Crystal, Space group, Case, Theory, Remark, Result
Al4CaS7, Pmn2_1, Li-for-Ca substitution (LiCa), r2SCAN with HSE06 band edges, -, unpaired-electron count n_unp at a net charge of +1 0.00; unpaired-electron count n_unp at a net charge of 0 1; unpaired-electron count n_unp at a net charge of -1 0.00
Au3Cu(100), Pm-3m, "top layer 2 Au, then CuAu", r2SCAN meta-GGA, -, work function Φ 5.0 eV
GaPd4Mg3(001), I4/mmm, "top layer a half layer of MgGa, then 2 Pd", r2SCAN meta-GGA, -, isotropic part of the surface stress tensor (positive for tension) 1.7 N/m
TaCu2AgS4(100), P-42m, "top layer a half layer of Cu, then 2 S, from the bulk band edges", HSE06 hybrid DFT, -, VBM depth below vacuum 5.3 eV
Zr0.857Mo0.143S2, P-3m1, random substitutional alloy, r2SCAN+rVV10, -, heat of formation -1.6 eV/atom
CsCl-type IrGa, Pm-3m, "(110) surface, ending in IrGa over IrGa", r2SCAN meta-GGA, -, isotropic part of the surface stress tensor (positive for tension) 6.5 N/m
WSrBa2O6, R-3, self-trapped hole (STH), r2SCAN meta-GGA, -, self-trapping energy 0.90 eV; level energy relative to the VBM (E − E_VBM) 2.44 eV; strain energy of the distorted lattice 1.54 eV
GaCuSeS(11-1), Cc, "top layer Cu, then S, from the bulk band edges", r2SCAN meta-GGA, -, VBM depth below vacuum 5.2 eV
Sm3NaSiS7(10-10), P6_3, "top layer S, then S and Sm", r2SCAN meta-GGA, -, outward relaxation of surface S atoms relative to the slab center 0.00 Å
Cu3AsS4, Pmn2_1, "Si-for-As substitution (SiAs), in the growth limit that most favours this defect", r2SCAN with HSE06 band edges, further charges may be stable, E_form at the VBM (q = -1) 0.29 eV
4H-silicon carbide, -, N–Cl complex (NC–ClC), HSE06 hybrid DFT, Cl_C–N_C(+4) may not be converged, "association energy (E_F at the VBM, isolated defects minus complex) -1.25 eV"
ordered Sn0.5Ge0.5F3(111), Fm-3m, "top layer a half layer of Sn, then 3 F", r2SCAN meta-GGA, -, isotropic part of the surface stress tensor (positive for tension) 0.6 N/m
ordered Cd0.5Zn0.5Se(11-20), P3m1, "top layer CdZnSe2, then CdZnSe2, from the bulk band edges", r2SCAN+rVV10, -, electron affinity 4.6 eV
AuNi4Tm(100), F-43m, "top layer Au, then 2 Ni", r2SCAN meta-GGA, -, work function Φ 4.9 eV
CuY3SiS7, P6_3, interstitial H (H_{i}), r2SCAN with HSE06 band edges, further charges may be stable, (+1/-1) defect level above the top of the valence band 1.47 eV; (+1/-1) defect level below the bottom of the conduction band 1.28 eV
LiB13C2(010), Imma, "top layer a half layer of LiB, then B, from the bulk band edges", HSE06 hybrid DFT, -, electron affinity 2.1 eV
ScBiTeO6(10-10), P-31c, "top layer Sc (out of ScTe), then 2 O, 2 O, Te (out of ScTe) and 2 O", r2SCAN meta-GGA, -, surface energy 1.1 J m⁻²
orthorhombic-II hafnia, -, vanadium-for-Hf substitution, r2SCAN with HSE06 band edges, -, unpaired-electron count n_unp at a net charge of +1 0.00; unpaired-electron count n_unp at a net charge of 0 1; unpaired-electron count n_unp at a net charge of -1 2; unpaired-electron count n_unp at a net charge of -2 3
VTiN2(100), P4/mmm, "top layer a half layer of VN, then TiN", r2SCAN meta-GGA, -, surface energy 2.7 J m⁻²
Ca(H2PO4)2·H2O, P-1, -, r2SCAN+rVV10, -, electron affinity of the monolayer 0.99 eV; monolayer thickness t (top to bottom atomic plane) 11.92 Å; bulk interlayer spacing 11.71 Å; min. interlayer contact length 1.62 Å
Mg2CaAs2(0001), P-3m1, "top layer Mg, then As, from the bulk band edges", HSE06 hybrid DFT, -, VBM depth below vacuum 3.9 eV
magnesium sulphate (MgSO4), Pnma, missing Mg atom (VMg), r2SCAN with HSE06 band edges, -, ZPL of the conduction-band-to-defect transition (initial charge state -1) 5.11 eV; Franck-Condon shift d_FC for capture of an electron by a center of charge -1 1.84 eV; mean energy of the phonons coupled to electron capture by a center of charge -1 93 meV; Huang–Rhys factor (lower bound) for electron capture in the -1 charge state 19.8; classical CC-diagram barrier to nonradiative electron trapping by a defect of charge -1 1.45 eV; emission peak energy for radiative electron capture in charge state -1 3.27 eV
2H-CuAlO2, P63/mmc, interstitial H, r2SCAN with HSE06 band edges, -, unpaired-electron count n_unp at a net charge of +1 0.00; unpaired-electron count n_unp at a net charge of 0 1; unpaired-electron count n_unp at a net charge of -1 0.00
AlSrB3O7(010), Cmme, "top layer SrO, then B, from the bulk band edges", HSE06 hybrid DFT, -, VBM depth below vacuum 5.5 eV
diamond cubic Si, Fd-3m, Ga on Si's site next to interstitial Fe, HSE06 hybrid DFT, shallow levels aren't counted, highest thermodynamically stable charge state 1 e; lowest stable charge state 0 e
hexagonal lanthana, -, H–H complex (H_{i}–H_{i}), PBE0, -, (+2/0) defect level above the top of the valence band 3.55 eV; (0/-2) defect level above the top of the valence band 4.04 eV
ZnIn2TeSe3, P1, Te vacancy, HSE06 hybrid DFT, -, (+2/0) defect level above the top of the valence band 0.40 eV; (+2/0) defect level below the bottom of the conduction band 1.25 eV
MgZnSe2, P-4m2, "(100) surface, ending in MgSe over ZnSe, from the bulk band edges", HSE06 hybrid DFT, -, VBM depth below vacuum 6.3 eV
ZnMoTeO6, P21212, "(013) surface, ending in half a plane of O over half a plane of Te, O (out of ZnO2), half a plane of O, Mo, O, O, half a plane of O, ZnO (out of ZnO2), half a plane of Te, ZnO2, half a plane of O and Mo", r2SCAN+rVV10, -, outward relaxation of surface O atoms relative to the slab center -0.13 Å
Tutton's salt K2Fe(SO4)2·6H2O(001), -, "top layer H (out of OH2), then H, OH (out of OH2), 2 O, H, K, SO2H, O, H, FeO2, H, O, SO2H, K, H, 2 O, OH2, H, H, OH2 and 2 O", r2SCAN+U, -, surface LUMO depth below the bulk conduction band minimum 0.26 eV; isotropic part of the surface stress tensor (positive for tension) 0.2 N/m
LiMg4Os2H13, P63/mmc, "Os on Mg's site, site 4e at 0 0 0.15, in equilibrium with the phases into which the crystal would decompose", r2SCAN with HSE06 band edges, further charges may be stable, E_form at the VBM (q = +4) -1.33 eV; E_form at the VBM (q = +3) -0.27 eV; E_form at the VBM (q = +2) 1.30 eV; E_form at the VBM (q = +1) 3.03 eV; E_form at the VBM (q = 0) 5.06 eV; E_form at the VBM (q = -1) 7.98 eV
CaMg3SiN4, I41/a, Si vacancy, r2SCAN with HSE06 band edges, further charges may be stable, unpaired-electron count n_unp at a net charge of -4 0.00